Computed values

1. orthorhombic ScAgGa (space group Amm2, no. 38): HSE06 average DOS within approximately ±0.4 eV of the Fermi level 0.494 states/eV per atom
2. rhombohedral Pd$_{3}$Ag (space group R$\bar{3}$m, no. 166): LDA average DOS within approximately ±0.4 eV of the Fermi level 1.015 states/eV per atom
3. BaSrCuO2Se (space group I4/mmm), +1% biaxial strain in the (001) plane: r2SCAN average DOS within approximately ±0.4 eV of the Fermi level 0.345 states/eV per atom, strain energy per atom 2.470 meV per atom, average in-plane stress (tensile positive) 1.955 GPa
4. monoclinic MgHf$_{2}$N (space group C2/m, no. 12): PBEsol average DOS within approximately ±0.4 eV of the Fermi level 0.544 states/eV per atom, maximum phonon frequency at Γ (simulation cell) 542.7 cm-1
5. CoRu3 (space group P4/mmm): r2SCAN average DOS within approximately ±0.4 eV of the Fermi level 1.208 states/eV per atom, maximum phonon frequency at Γ (simulation cell) 245.5 cm-1
6. trigonal Cd$_{6}$STe$_{5}$ (space group P$\bar{3}$m1, no. 164): PBEsol (remark: doubtful) average DOS within approximately ±0.4 eV of the Fermi level 0.377 states/eV per atom
7. tetragonal Lu$_{2}$AgO$_{2}$ (space group I4/mmm, no. 139): HSE06 average DOS within approximately ±0.4 eV of the Fermi level 0.146 states/eV per atom, maximum phonon frequency at Γ (simulation cell) 618.0 cm-1
8. orthorhombic LaYCu$_{2}$In$_{6}$ (space group Amm2, no. 38): WC average DOS within approximately ±0.4 eV of the Fermi level 0.321 states/eV per atom
9. LiCoNiGe (space group F-43m): PBEsol average DOS within approximately ±0.4 eV of the Fermi level 0.539 states/eV per atom, maximum phonon frequency at Γ (simulation cell) 492.9 cm-1, mixing energy relative to LiCo$_{2}$Ge and LiNi$_{2}$Ge in the Fm$\bar{3}$m structure -3.023 meV per atom
10. monoclinic Fe$_{8}$Co$_{3}$Ni (space group C2/m, no. 12): HSE12s average DOS within approximately ±0.4 eV of the Fermi level 0.233 states/eV per atom, spin polarisation in the vicinity of the Fermi level -2.04 %, maximum local spin moment 3.496 μB
11. orthorhombic ordered Y$_{2}$As$_{0.5}$Sb$_{0.5}$Bi (space group Cmmm, no. 65): PBEsol average DOS within approximately ±0.4 eV of the Fermi level 0.172 states/eV per atom, Hill shear modulus 38.38 GPa, Young's modulus E in the Hill approximation 96.47 GPa, maximum phonon frequency at Γ (simulation cell) 190.8 cm-1, mixing energy relative to Y$_{4}$AsSb$_{3}$ and Y$_{4}$AsBi$_{3}$ in the Cmmm structure 12.17 meV per atom, ν$_{VRH}$ 0.257
12. L12 Cu$_{3}$Al: LDA average DOS within approximately ±0.4 eV of the Fermi level 0.304 states/eV per atom
13. orthorhombic Nb$_{4}$CN$_{3}$ (space group Fmm2, no. 42): r2SCAN average DOS within approximately ±0.4 eV of the Fermi level 0.360 states/eV per atom, maximum phonon frequency at Γ (simulation cell) 637.1 cm-1, mixing energy relative to NbN and NbC in the P$\bar{6}$m2 structure -28.65 meV per atom
14. monoclinic Sn$_{2}$Te$_{3}$ (space group C2/m, no. 12): r2SCAN+rVV10 average DOS within approximately ±0.4 eV of the Fermi level 0.438 states/eV per atom
15. Ti2WMoS2Se6 (space group Pmm2), -1% biaxial strain in the (010) plane: r2SCAN average DOS within approximately ±0.4 eV of the Fermi level 0.477 states/eV per atom
16. monoclinic Cu$_{2}$GeSTe$_{2}$ (space group Cm, no. 8): r2SCAN average DOS within approximately ±0.4 eV of the Fermi level 0.291 states/eV per atom, maximum phonon frequency at Γ (simulation cell) 285.0 cm-1
17. rhombohedral Pt$_{3}$C (space group R$\bar{3}$c, no. 167): r2SCAN average DOS within approximately ±0.4 eV of the Fermi level 0.447 states/eV per atom
18. orthorhombic RuPdO$_{4}$ (space group Cmmm, no. 65): PBEsol average DOS within approximately ±0.4 eV of the Fermi level 0.612 states/eV per atom
19. Y4AgAu3Te2 (space group Imm2): PBEsol average DOS within approximately ±0.4 eV of the Fermi level 0.831 states/eV per atom, maximum phonon frequency at Γ (simulation cell) 212.8 cm-1, mixing energy relative to Y$_{2}$Ag$_{2}$Te and Y$_{2}$Au$_{2}$Te in the P$\bar{6}$m2 structure -6.162 meV per atom
20. monoclinic Na$_{2}$NiPd$_{2}$ (space group C2/m, no. 12): SOGGA average DOS within approximately ±0.4 eV of the Fermi level 1.151 states/eV per atom, spin polarisation in the vicinity of the Fermi level -33.76 %, maximum local spin moment 0.422 μB, mixing energy relative to Na$_{2}$Pd$_{3}$ and Na$_{2}$Ni$_{3}$ in the Immm structure -10.54 meV per atom
21. trigonal Ti$_{2}$WC$_{2}$Si (space group P3m1, no. 156): PBEsol average DOS within approximately ±0.4 eV of the Fermi level 0.384 states/eV per atom, Hill shear modulus 136.1 GPa, Young's modulus E in the Hill approximation 339.8 GPa, elastic modulus C$_{11}$ 373.1 GPa, elastic modulus C$_{12}$ 148.2 GPa, elastic modulus C$_{13}$ 149.6 GPa
22. Ti6AgAu (space group Pm-3): PBEsol average DOS within approximately ±0.4 eV of the Fermi level 1.158 states/eV per atom, Hill shear modulus 69.76 GPa, Young's modulus E in the Hill approximation 179.8 GPa, maximum phonon frequency at Γ (simulation cell) 308.0 cm-1, mixing energy relative to Ti$_{3}$Au and Ti$_{3}$Ag in the Pm$\bar{3}$n structure 1.486 meV per atom, ν$_{VRH}$ 0.289
23. Ti3PtSe8 (space group P-3m1), on the lattice of Hf3PtSe8: rVV10 average DOS within approximately ±0.4 eV of the Fermi level 0.528 states/eV per atom
24. Mg4AgPt3Sb4 (space group P-43m): LAK (remark: doubtful) average DOS within approximately ±0.4 eV of the Fermi level 0.294 states/eV per atom, mixing energy relative to MgPtSb and MgAgSb in the F$\bar{4}$3m structure -8.561 meV per atom
25. orthorhombic ScRh$_{5}$ (space group Cmmm, no. 65): LAK average DOS within approximately ±0.4 eV of the Fermi level 1.075 states/eV per atom
26. TaNbPt2S6Se2 (space group Cm): rVV10 average DOS within approximately ±0.4 eV of the Fermi level 0.420 states/eV per atom, Hill shear modulus 29.07 GPa, Young's modulus E in the Hill approximation 72.84 GPa, maximum phonon frequency at Γ (simulation cell) 386.1 cm-1, mixing energy relative to NbPtS$_{3}$Se and TaPtS$_{3}$Se in the Pm structure -0.301 meV per atom, ν$_{VRH}$ 0.253
27. rhombohedral Sn$_{3}$TeSe$_{8}$ (space group R$\bar{3}$m, no. 166), sheared by +0.75% between the [11$\bar{2}$0] and [0001] axes: rVV10 average DOS within approximately ±0.4 eV of the Fermi level 0.336 states/eV per atom, strain energy per atom 0.040 meV per atom, τ$_{shear}$ 0.062 GPa
28. Co4Hf3V (space group Im-3m): PBEsol average DOS within approximately ±0.4 eV of the Fermi level 0.916 states/eV per atom, spin polarisation in the vicinity of the Fermi level 34.39 %, Hill shear modulus 68.17 GPa, Young's modulus E in the Hill approximation 180.9 GPa, maximum phonon frequency at Γ (simulation cell) 205.2 cm-1, maximum local spin moment 1.513 μB
29. Hf4TaNbC6 (space group C2/m): optB88-vdW average DOS within approximately ±0.4 eV of the Fermi level 0.244 states/eV per atom
30. tetragonal RuPd$_{2}$PtGe$_{2}$ (space group P$\bar{4}$m2, no. 115): r2SCAN+rVV10 average DOS within approximately ±0.4 eV of the Fermi level 0.676 states/eV per atom
31. HfVGa (space group P4/nmm): HSE06 average DOS within approximately ±0.4 eV of the Fermi level 0.568 states/eV per atom
32. monoclinic Ta$_{5}$W (space group C2/m, no. 12): optB88-vdW average DOS within approximately ±0.4 eV of the Fermi level 1.152 states/eV per atom